Calculated properties

We ran WC on Hg3Pb2S2Te3 in Cm and found that its electron effective mass is 0.31 electron masses.